First-principles data

FeCoPd6 (P4/mmm), -1.5% biaxial strain in the (001) plane by PBEsol -> volume per atom 13.7 Å³ per atom
In3BSb4 (Amm2) by MACE-MPA-0 (machine-learned potential) -> bulk modulus 46 GPa
Al2SnGeSb2Te8 (No. 6), on the lattice of Sc2SnGeSb2Te8 by r2SCAN+rVV10 -> avg. NN distance rNN 2.898 angstrom, average distance from the Al site to its 6 nearest neighbors 2.909 angstrom
Cs2MnF5 (No. 123), +1.5% biaxial strain in the (001) plane, other dimensions held by PET-OMat-S (machine-learned potential) (remark: not the ground state) -> strain energy Es 1.191 meV per atom, ⟨σ∥⟩ (tension positive) 0.537 GPa
WMo2Se6 (P-6m2), -3% biaxial strain in the (0001) plane by r2SCAN+D3(BJ) -> hole eff. mass (directional harmonic avg.) 0.710 m0, strain energy Es 28.85 meV per atom, ⟨σ∥⟩ (tension positive) -7.546 GPa
NiMo2Si2 (No. 12), +2% uniaxial strain along [001] by PET-OMat-S (machine-learned potential) -> volume per atom 13.5 Å³ per atom
Mn5Fe2Co3 (No. 123) by PET-OMat-S (machine-learned potential) -> volume per atom 11.3 Å³ per atom
MnPbSb2O8 (Cmmm) by HSE06 -> calculated energy gap 0.00 eV
SrNiAgSi (No. 160) by r²SCAN -> formation energy per atom -0.29 eV atom⁻¹
Sb4Al3P6As (No. 160) by PBEsol -> electronic DOS in a window of about ±0.4 eV centered on the Fermi energy 0.270 states/eV per atom
PbSe (Pm-3m), at 4 GPa by HSE06 -> average vF 6.260 10⁵ m/s
Mg2HfZrIr2Ga2 (No. 115) by PET-OMat-S (machine-learned potential) -> formation energy per atom -0.50 eV atom⁻¹
TaW2S4Se2 (No. 156), +1.5% biaxial strain in the (0001) plane by HSE06+D3(BJ) -> electronic DOS in a window of about ±0.2 eV centered on the Fermi energy 0.173 states/eV per atom
BaSrAl4O4Se4 (No. 21) by r2SCANh -> calculated energy gap 3.80 eV
Co4Pd3Ni3 (P3m1), +2% uniaxial strain along [11-20], other dimensions held by HISS -> net magnetization 1.13 μ_B/atom
Ni6CuGe (No. 187), +3% uniaxial strain along [1-100] by N12 -> electronic DOS in a window of about ±0.2 eV centered on the Fermi energy 1.264 states/eV per atom, spin polarization near the Fermi level -34.49 %, largest atomic spin magnetic moment 0.197 μB
ordered Ge0.5Si0.5O2 (No. 65) by r²SCAN -> low-frequency dielectric constant 11.7
C6H4ClAs3 (No. 2) by rVV10 -> calculated smallest valence-to-conduction band gap at the same k-point 1.019 eV
C6H8FNS2 (P41) by r2SCAN+D3(BJ) (remark: doubtful) -> electron effective mass m* 5.62 m0
GaSCl (R3m), on the lattice of AlSCl by HSE06+D3 -> calculated smallest valence-to-conduction band gap at the same k-point 4.008 eV, Hill shear modulus 12.97 GPa, Hill-averaged Young's modulus 32.92 GPa, second-order elastic constant C11 94.76 GPa, second-order elastic constant C12 26.93 GPa, second-order elastic constant C13 4.00 GPa
Ni3Ag6In2 (No. 12) by r²SCAN -> θD from elastic constants 231.7 K
GaAlPAs (No. 25), at 1.5 GPa by LDA -> calculated smallest valence-to-conduction band gap at the same k-point 1.436 eV
NiAg2Cu5 (No. 47) by r²SCAN -> lattice parameter a 2.677 angstrom, cell parameter along the b axis 5.305 angstrom, lattice parameter c 7.246 angstrom, mass per unit volume 9.554 g/cm^3, avg. NN distance rNN 2.596 angstrom
Y6AgIn5 (Cmmm) by r²SCAN -> formation energy per atom -0.59 eV atom⁻¹
BeAg2HfS4 (I-42m) by MS2 -> calculated energy gap 1.99 eV
ordered YP0.8Sb0.2 (No. 166), -4.5% biaxial strain in the (10-10) plane by PET-OMAD-S (machine-learned potential) -> strain energy Es 48.14 meV per atom, ⟨σ∥⟩ (tension positive) -7.609 GPa
Y2Ni6AlTl3 (No. 12) by PBEsol -> electronic DOS in a window of about ±0.4 eV centered on the Fermi energy 0.856 states/eV per atom
W4BC (No. 13) by r²SCAN -> electronic DOS in a window of about ±0.4 eV centered on the Fermi energy 0.420 states/eV per atom
LaFeCN (No. 129), at 10 GPa by PBEsol+DMFT -> largest local d moment surviving at long times in the paramagnet 0.235 μB, maximum instantaneous local moment of a d shell 1.732 μB, mass enhancement factor 1.387
FeRu6Sb (No. 123) by LDA (VWN) -> electronic DOS in a window of about ±0.2 eV centered on the Fermi energy 1.107 states/eV per atom
barium orthogermanate (No. 139) by LDA -> median energy of optical transitions 8.322 eV
NbNi6Ge6 (P6/mmm) by HSE06 -> bulk modulus 180 GPa